{"compound": "Ge13C3", "space_group": "R3m", "method": "r2SCAN-L", "density of states within about 0.4 eV of the Fermi energy [states/eV per atom]": 0.071}
{"compound": "PbPr2Sc2O7", "space_group": "I4/mmm, #139", "system": "under 4 GPa", "method": "r²SCAN", "magnetization M [μB/atom]": 0.33}
{"compound": "Sn4Se3SC4N4F4", "space_group": "Pm, #6", "system": "(001) in-plane biaxial strain of -1.5%", "method": "r2SCAN+rVV10", "cell parameter a [Å]": 7.566, "lattice parameter b [Å]": 4.237, "unit-cell edge length c [Å]": 12.49, "crystallographic density Dx [g/cm³]": 3.833, "average nearest-neighbor distance ⟨dNN⟩ [Å]": 1.713, "minimum first-shell coordination distance d_min of F [Å]": 2.227}
{"compound": "NiAg2Sn3", "space_group": "P3m1, #156", "method": "r²SCAN", "formation energy [eV/atom]": 0.25}
{"compound": "ScRuAl5", "space_group": "P4/mmm, #123", "method": "PET-OMat-S (machine-learned potential)", "lowest zone-centre optic mode frequency (negative when imaginary) [cm^-1]": 158.0}
{"compound": "HfZr6In", "space_group": "Amm2", "method": "GGA-PBEsol", "remark": "doubtful: it relaxed to a cell whose proportions differ from the given one's by over 8%", "density of states within about 0.4 eV of the Fermi energy [states/eV per atom]": 1.217, "E − E(P4/mmm ordering) [meV per atom]": 6.504}
{"compound": "C2N2", "space_group": "Pbca", "system": "at 0.5 GPa", "method": "rev-vdW-DF2", "hole effective mass (harmonic mean over directions) [m_e]": 2.994}
{"compound": "SrLi2Au2Al2", "space_group": "R-3m, #166", "system": "at the lattice parameters of SrMg2Au2Al2", "method": "HSE06", "density of states within about 0.2 eV of the Fermi energy [states/eV per atom]": 0.415, "polycrystalline shear modulus in the Voigt-Reuss-Hill approximation [GPa]": 8.79, "Young's modulus (Voigt–Reuss–Hill average) [GPa]": 23.99, "single-crystal elastic constant C11 [GPa]": 83.05, "single-crystal elastic constant C12 [GPa]": 40.19, "single-crystal elastic constant C13 [GPa]": 17.73}
{"compound": "Ga6AsSb5", "space_group": "Pmm2", "method": "SCAN", "remark": "doubtful: it includes the strain energy of another functional's geometry", "formation energy [eV/atom]": -0.18}
{"compound": "Lu3GaO", "space_group": "Pm-3m", "method": "GGA-PBEsol", "crystallographic density Dx [g/cm³]": 10.97, "average nearest-neighbor distance ⟨dNN⟩ [Å]": 2.448, "cell parameter a [Å]": 4.521, "average Lu-site bond length (2 nearest neighbors) [Å]": 2.260}
{"compound": "Mg4SSe2Te", "space_group": "C222, #21", "system": "-1.6% [001] uniaxial strain", "method": "HSE06", "calculated minimum vertical band gap [eV]": 3.245}
{"compound": "CsCuSe", "space_group": "P63/mmc, #194", "method": "TASK", "hole effective mass (harmonic mean over directions) [m_e]": 0.325}
{"compound": "Ta3MoCo3Al", "space_group": "P-6m2, #187", "method": "LAK", "remark": "doubtful: it includes the strain energy of another functional's geometry", "formation energy [eV/atom]": 0.41}
{"compound": "BaPtBiO6", "space_group": "P312, #149", "method": "r²SCAN", "cell parameter a [Å]": 5.459, "unit-cell edge length c [Å]": 5.752, "crystallographic density Dx [g/cm³]": 7.130, "average nearest-neighbor distance ⟨dNN⟩ [Å]": 2.075}
{"compound": "HfNiSi3", "space_group": "P2/m, #10", "system": "(100) in-plane biaxial strain of -0.8%", "method": "r²SCAN", "volume per atom [Å3/atom]": 14.5}
{"compound": "ZnNiO2", "space_group": "Pmmm, #47", "method": "r²SCAN", "calculated bandgap [eV]": 1.97}
{"compound": "MgSnCl6", "space_group": "P312, #149", "method": "r²SCAN", "volume per atom [Å3/atom]": 23.2}
{"compound": "Nb2MoIr", "space_group": "Fm-3m, #225", "method": "SOGGA11", "density of states within about 0.2 eV of the Fermi energy [states/eV per atom]": 0.882, "⟨vF⟩ [10⁵ m/s]": 3.963, "polycrystalline shear modulus in the Voigt-Reuss-Hill approximation [GPa]": 79.29, "Young's modulus (Voigt–Reuss–Hill average) [GPa]": 213.4, "single-crystal elastic constant C11 [GPa]": 347.8, "single-crystal elastic constant C12 [GPa]": 171.6}
{"compound": "Hf5Ga2Ge3", "space_group": "R-3m", "method": "r²SCAN", "formation energy [eV/atom]": -0.48}
{"compound": "SrTiO3", "space_group": "P4mm, #99", "system": "at the lattice parameters of BaTiO3", "method": "GW (G0W0@PBEsol)", "calculated bandgap [eV]": 3.57, "observed": "unstrained SrTiO3 (perovskite): band gap 3.2 eV (indirect, approximate)"}
{"compound": "Co4Ni5In", "space_group": "P4/mmm, #123", "method": "HSE06", "remark": "doubtful: the cell isn't fully relaxed", "calculated bandgap [eV]": 0.00}
{"compound": "Ba2HfSTe2Se", "space_group": "Immm, #71", "system": "(010) in-plane biaxial strain of +1.6%", "method": "GGA-PBEsol", "E_strain [meV per atom]": 4.831, "average in-plane stress (σxx + σyy)/2 (tensile > 0) [GPa]": 1.602}
{"compound": "Li2Pb2Se3", "space_group": "C2/m, #12", "method": "HSE06", "calculated minimum vertical band gap [eV]": 1.530}
{"compound": "Ca2PdAu3In2", "space_group": "P3m1, #156", "system": "(0001) biaxial strain, ε∥ = +2%, ε⊥ = 0", "method": "rev-vdW-DF2", "calculated bandgap [eV]": 0.00}